Simulation summary

We ran DFT (r2SCAN) on a (110) slab of Y2Ge5 (space group Immm, No. 71) and found that its E_surf is 0.88 J/m².

When a (112) slab of NbNiSi (space group Pnma, No. 62) (ISPIN = 1) is calculated with DFT (r2SCAN), the E_surf is 2.46 J/m².

When the (010) surface of Na2ZrSnS4 (space group P2/c) is calculated with r²SCAN+rVV10, the E_surf is 0.43 J/m².

When a (110) slab of Ag3Zn2TaO6 (space group C2/m, No. 12) is calculated with DFT (r2SCAN), the E_surf is 0.85 J/m².

When the (210) surface of Ac3Ru4Ge13 (space group Pm-3n) is calculated with DFT (r2SCAN), the E_surf is 0.89 J/m².

When a (110) slab of BaAg2O4 (space group I41/a, No. 88) is calculated with DFT (r2SCAN), the E_surf is 0.97 J/m².

When the (105) surface of MgAlTe2I (space group I-42d) is calculated with r²SCAN+rVV10, the E_surf is 0.48 J/m².

We ran DFT (r2SCAN) on a (0001) slab of Lu2ZrWRu4 (space group R-3m, No. 166) and found that its E_surf is 2.28 J/m².

We ran DFT (r2SCAN) on the (0001) surface of Mg6Pd5HfBr36 (space group P321) and found that its E_surf is 0.03 J/m².

When a (100) slab of YNi4Sn (space group F-43m, No. 216) (ISPIN = 1) is calculated with DFT (r2SCAN), the E_surf is 1.57 J/m².

When a (100) slab of Cu3O4 (space group C2/m, No. 12) is calculated with r²SCAN+U+rVV10, the E_surf is 0.28 J/m².

We ran DFT (r2SCAN) on a (01-13) slab of Ru2B (space group P-3m1, No. 164) and found that its E_surf is 1.76 J/m².

We ran DFT (r2SCAN) on a (101) slab of KHg4Ga5Se6S6 (space group P1, No. 1) and found that its E_surf is 0.34 J/m².

When a (101) slab of Co2TaAl (space group P4/mmm, No. 123) is calculated with DFT (r2SCAN), the E_surf is 2.74 J/m².

We ran DFT (r2SCAN) on the (10-1) surface of BaSrLuH7 (space group C2/c) and found that its E_surf is 0.39 J/m².

We ran r²SCAN+U on a (0001) slab of lead nickel vanadate (space group R-3, No. 148) (remark: may be polar) and found that its E_surf is 1.57 J/m².

When a (101) slab of Sc4SeS5 (space group C2/m, No. 12) is calculated with DFT (r2SCAN), the E_surf is 0.55 J/m².

We ran DFT (r2SCAN) on the (103) surface of Fe3Rh2Al (space group P4/mmm) and found that its E_surf is 2.37 J/m².

When a (110) slab of WCo2Rh (space group Cmcm, No. 63) is calculated with DFT (r2SCAN), the E_surf is 2.43 J/m².

When the (10-11) surface of V5Mn4Fe (space group R-3m) is calculated with DFT (r2SCAN), the E_surf is 2.49 J/m².

When a (100) slab of BaSnSeS (space group P21/c, No. 14) is calculated with r²SCAN+rVV10, the E_surf is 0.51 J/m².

We ran DFT (r2SCAN) on a (001) slab of LaCuAl3 (space group P21/m, No. 11) and found that its E_surf is 0.51 J/m².

When a (21-1) slab of tin dioxide (space group P21/c, No. 14) is calculated with r²SCAN+rVV10, the E_surf is 1.78 J/m².

When a (103) slab of magnesium orthogermanate (space group P4122, No. 91) is calculated with DFT (r2SCAN) (remark: may be polar), the E_surf is 1.64 J/m².